We ran r²SCAN on Zr4CuGa in I422 and found that its volume is 19.6 Å³/atom.
We ran HSE06 on Fe2Pd5Pt in I4/mmm and found that its volume is 14.5 Å³/atom.
We ran WC on SrCaAgSb in F-43m and found that its volume is 27.8 Å³/atom.
When Cd$_2$ZnSe$_3$ in Cc is calculated with r²SCAN, the volume is 26.6 Å³/atom.